At the DD-PBE0 on HSE06 geometries level, C on Si's site next to a vacancy of Si in diamond cubic Si [Fd-3m] (charge -1, spin 1/2, about Cs symmetry, nucleus: Si with 4 Si at 2.34 to 2.38 Å, 5.91 Å from the atom with the most spin, mean of 2 alike) (remark: the isotropic part lacks core polarization) shows an A<sub>iso</sub>(²⁹Si) of -15.8 MHz and a b(²⁹Si) (A∥ = a + 2b) of -3.47 MHz.